Computed values

transition-state theory on RPBE//r²SCAN+rVV10 predicts that the etch step (*O)2Si(OH)2 + HF(g) → (*O)2SiF(OH) + H2O(g) (HF replacing OH) on OH-terminated a-SiO2, 4.1 OH/nm² (at a site where one Si atom starts bonded to O at 1.60, O at 1.63, O at 1.64, O at 1.64 Å, 1.45 nm² cell) (remark: r2SCAN+rVV10 missed its lab check on barriers; one patch of a glass that a learned potential made; one site of one small amorphous model; the surface is metastable, as it has a lower form) has a log10 of the rate of crossing the barrier in s⁻¹ (from the gas at 1 Torr, per free site, 25 °C) of -8.8, a log10 of the rate of crossing the barrier in s⁻¹ (from the gas at 1 Torr, per free site, 250 °C) of -4.1, a log10 of the rate of crossing the barrier in s⁻¹ (from the gas at 1 Torr, per free site, 600 °C) of -1.6, a log10 of the rate constant of crossing the barrier in s⁻¹ (from the adsorbed state, 25 °C) of -4.3, a log10 of the rate constant of crossing the barrier in s⁻¹ (from the adsorbed state, 250 °C) of 2.6 and a log10 of the rate constant of crossing the barrier in s⁻¹ (from the adsorbed state, 600 °C) of 6.2.
transition-state theory on rev-vdW-DF2//r²SCAN+rVV10 predicts that the etch step F2(g) → F (on a further Si) + F (on its neighbour Si and a further Ge), with the surface's Si-Ge parted (the first reaction of F2 near the Si-Ge dimer bond of (*Ge)(*GeF)(*Si)SiF) on Si0.5Ge0.5(100)-(2×1) with its dimer atoms each bearing one F (at a site where one Si atom starts bonded to F at 1.59, Si at 2.36, Ge at 2.39, Ge at 2.47 Å, 1.22 nm² cell) (remark: r2SCAN+rVV10 missed its lab check on barriers; another bond may react more easily; one random arrangement of the alloy) has a log10 of the rate of crossing the barrier in s⁻¹ (from the gas at 1 Torr, per free site, 25 °C) of 4.3, a log10 of the rate of crossing the barrier in s⁻¹ (from the gas at 1 Torr, per free site, 250 °C) of 3.7 and a log10 of the rate of crossing the barrier in s⁻¹ (from the gas at 1 Torr, per free site, 600 °C) of 3.5.
transition-state theory on RPBE//r²SCAN+rVV10 predicts that the etch step F2(g) → F (on a further Si and a further Si) + F (on a further Si), with the surface's Si-Si parted (the first reaction of F2 near the Ge-Si back bond of (*Si)GeF3; once the site has reacted with 2 F2; Ge in place of the reacting Si atom) on (2×1)-reconstructed Si(100) carrying one F on every dimer atom (1.18 nm² cell) (remark: r2SCAN+rVV10 missed its lab check on barriers; another bond may react more easily; the saddle may be that of another motion) has a log10 of the rate of crossing the barrier in s⁻¹ (from the gas at 1 Torr, per free site, 25 °C) of -3.0, a log10 of the rate of crossing the barrier in s⁻¹ (from the gas at 1 Torr, per free site, 250 °C) of -0.3 and a log10 of the rate of crossing the barrier in s⁻¹ (from the gas at 1 Torr, per free site, 600 °C) of 1.3.
transition-state theory on ωB97M-V//r²SCAN+rVV10 gives the reaction AlCH3(g) + H* → AlH(CH3)* (insertion in a surface bond) at a surface C atom on 4H-SiC(000-1):H (0.98 nm² cell) (remark: not checked against measurements) a log10 of the rate of crossing the barrier in s⁻¹ (from the gas at 1 Torr, per free site, 1100 °C) of -3.4, a log10 of the rate of crossing the barrier in s⁻¹ (from the gas at 1 Torr, per free site, 1350 °C) of -2.3 and a log10 of the rate of crossing the barrier in s⁻¹ (from the gas at 1 Torr, per free site, 1600 °C) of -1.4.
transition-state theory on HSE06-D3(BJ)//r²SCAN+rVV10 gives the etch step (*Ge)2(*GeBr)GeBr + HBr(g) → (*Ge)(*GeBr)GeBr2 + *GeH (HBr breaking the Ge-Ge back bond) on Ge(100)-(2×1), with one Br on each dimer atom (1.28 nm² cell) (remark: r2SCAN+rVV10 missed its lab check on barriers; a higher saddle may lie on the way; a lower path may exist) a log10 of the rate of crossing the barrier in s⁻¹ (from the gas at 1 Torr, per free site, 25 °C) of -22.8, a log10 of the rate of crossing the barrier in s⁻¹ (from the gas at 1 Torr, per free site, 250 °C) of -11.9, a log10 of the rate of crossing the barrier in s⁻¹ (from the gas at 1 Torr, per free site, 600 °C) of -5.9, a log10 of the rate constant of crossing the barrier in s⁻¹ (from the adsorbed state, 25 °C) of -17.2 and a log10 of the rate constant of crossing the barrier in s⁻¹ (from the adsorbed state, 250 °C) of -5.0.
transition-state theory on HSE06-D3(BJ)//r²SCAN+rVV10 gives the reaction N-Ti(NMe2)3* + NH3 → N-Ti(NH2)(NMe2)2* + HNMe2 (co-reactant's ligand exchange; following N-H* + Ti(NMe2)4 → N-Ti(NMe2)3* + HNMe2; the grafted Ti is bonded to one NH of the surface) on β-Si3N4(0001) with 6.0 NH2 and 6.0 NH per nm² (1.50 nm² cell) (remark: r2SCAN+rVV10 missed its lab check on barriers) a log10 of the rate of crossing the barrier in s⁻¹ (from the gas at 1 Torr, per free site, 100 °C) of -3.3, a log10 of the rate of crossing the barrier in s⁻¹ (from the gas at 1 Torr, per free site, 200 °C) of -2.1, a log10 of the rate of crossing the barrier in s⁻¹ (from the gas at 1 Torr, per free site, 300 °C) of -1.3, a log10 of the rate of crossing the barrier in s⁻¹ (from the gas at 1 Torr, per free site, 400 °C) of -0.7, a log10 of the rate constant of crossing the barrier in s⁻¹ (from the adsorbed state, 100 °C) of 4.2 and a log10 of the rate constant of crossing the barrier in s⁻¹ (from the adsorbed state, 200 °C) of 6.1.
transition-state theory on rev-vdW-DF2//r²SCAN+rVV10 predicts that the ligand transfer Cl* + HCOOH → HCOO* + HCl, which hands HCOO to a top Hf atom (originally bonded to 4 O and 3 Cl) on chlorinated m-HfO2(-111) with 9.2 Cl/nm² (1.31 nm² cell) (remark: r2SCAN+rVV10 missed its lab check on barriers; a lower path may exist; includes the strain of a crowded layer) has a log10 of the rate of crossing the barrier in s⁻¹ (from the gas at 1 Torr, per free site, 150 °C) of -7.2, a log10 of the rate of crossing the barrier in s⁻¹ (from the gas at 1 Torr, per free site, 250 °C) of -5.7, a log10 of the rate of crossing the barrier in s⁻¹ (from the gas at 1 Torr, per free site, 350 °C) of -4.6, a log10 of the rate constant of crossing the barrier in s⁻¹ (from the adsorbed state, 150 °C) of 1.0, a log10 of the rate constant of crossing the barrier in s⁻¹ (from the adsorbed state, 250 °C) of 3.3 and a log10 of the rate constant of crossing the barrier in s⁻¹ (from the adsorbed state, 350 °C) of 4.8.
transition-state theory on r²SCAN+rVV10 predicts that the reaction Ge2H6(g) → GeH3* + GeH3* (dissociative adsorption; GeH3 goes to the Ge atom and GeH3 to the Si atom) at the two atoms of one dimer (bare Si and bare Ge) on H-passivated Si0.75Ge0.25(001)-2×1, except at the reaction site, pseudomorphic to Si with −1.0% in-plane strain (2.36 nm² cell) (remark: this method missed its lab check on barriers; one random arrangement of the alloy) has a log10 of the rate of crossing the barrier in s⁻¹ (from the gas at 1 Torr, per free site, 400 °C) of -0.2, a log10 of the rate of crossing the barrier in s⁻¹ (from the gas at 1 Torr, per free site, 600 °C) of 0.3, a log10 of the rate of crossing the barrier in s⁻¹ (from the gas at 1 Torr, per free site, 800 °C) of 0.7, a log10 of the rate of crossing the barrier in s⁻¹ (from the gas at 1 Torr, per free site, 1000 °C) of 0.9, a log10 of the rate constant of crossing the barrier in s⁻¹ (from the adsorbed state, 400 °C) of 6.9 and a log10 of the rate constant of crossing the barrier in s⁻¹ (from the adsorbed state, 600 °C) of 8.2.
transition-state theory on HSE06-D3(BJ)//r²SCAN+rVV10 predicts that the reaction Si2H6(g) → Si2H5* + H* (dissociative adsorption; Si2H5 goes to the Ge atom and H to the Sn atom) at the two atoms of one dimer (bare Ge and bare Sn) on otherwise H-terminated Ge(001)-(2×1) (2.56 nm² cell) (remark: r2SCAN+rVV10 missed its lab check on barriers; a lower path may exist) has a log10 of the rate of crossing the barrier in s⁻¹ (from the gas at 1 Torr, per free site, 300 °C) of -0.4, a log10 of the rate of crossing the barrier in s⁻¹ (from the gas at 1 Torr, per free site, 400 °C) of -0.1, a log10 of the rate of crossing the barrier in s⁻¹ (from the gas at 1 Torr, per free site, 500 °C) of 0.3, a log10 of the rate constant of crossing the barrier in s⁻¹ (from the adsorbed state, 300 °C) of 5.2, a log10 of the rate constant of crossing the barrier in s⁻¹ (from the adsorbed state, 400 °C) of 6.2 and a log10 of the rate constant of crossing the barrier in s⁻¹ (from the adsorbed state, 500 °C) of 7.1.